ZnF2 (space group Pbcn), Cu substituting for Zn, 12.5% Cu
functional: r2SCAN meta-GGA
lattice constant a: 4.655 Å
lattice constant b: 5.651 Å
lattice constant c: 5.160 Å
mean distance from the doped site to its 6 nearest neighbours: 2.028 Å
change in volume per atom: -0.148 %

Si6C5Ge (space group Pmm2), neutral germanium-on-carbon antisite defect (site 1 of 3), 48-site supercell
functional: DFT (PBEsol)
density of states within about 0.4 eV of the Fermi level: 0.081 states/eV per atom

ordered Hf0.75Zr0.25O2 (space group I-42m), neutral oxygen vacancy (next to 2 Hf), 24-site supercell
functional: LAK
calculated widest gap near the Fermi level: 2.760 eV
calculated gap between filled and empty levels: 1.590 eV

D019 Mg3Sn
functional: DFT-LDA
remark: without LO-TO splitting
highest zone-center phonon frequency: 258 cm-1

Si5C3 (space group P3m1)
functional: GFN1-xTB (tight binding)
volume: 13.6 Å³/atom

ZrTa2 (space group I4/mmm), (100) surface, 6.7 Å film
functional: PET-MAD-S 1.6 (machine-learned potential)
surface energy: 2.27 J/m2

ordered Al0.4Ga0.6As (space group Cm), titanium at the aluminum position (site 2 of 2), 1 in every 6 substituted
functional: DFT-LDA
net spin moment of the cell: 1 μB
largest spin moment on one atom: 0.953 μB

Si3C (space group R3m), (11-20) surface, 6.6 Å film
functional: DFT-LDA
remark: doubtful: it includes the strain energy of another functional's geometry
surface energy: 1.23 J/m2

In3YN4 (space group P2_1/m)
functional: PET-OMat-S (machine-learned potential)
formation energy: -0.27 eV/atom

WO3 (space group P21/c)
functional: DFT (PBEsol)
remark: doubtful
lattice constant a: 5.363 Å
lattice constant b: 5.313 Å

beta-Si3N4 (space group P63/m), neutral N vacancy (site 2 of 2), 28-atom cell
functional: DFT (PBE)
mean outward shift of the defect site's first shell of neighbours: -0.095 Å
largest shift of a host atom: 0.187 Å

CuS2 (space group Pa-3), neutral S vacancy, 24-atom cell
functional: DFT (PBEsol)
density of states within about 0.4 eV of the Fermi level: 0.525 states/eV per atom

W3GeSi5 (space group Cm)
functional: DFT (PBE)
remark: doubtful: it includes the strain energy of another functional's geometry
formation energy: -0.24 eV/atom

hexagonal InGaO3 (space group P6_3/mmc)
functional: DFT-LDA
formation energy: -2.07 eV/atom

cubic CsO4Cl, (001) slab, d_slab = 4.0 Å
functional: DFT (PBEsol)
ionization energy: 6.71 eV

MoSeTe (space group Cm), sheet, 1 layer
functional: PBE+D3(BJ)
formation energy: -0.33 eV/atom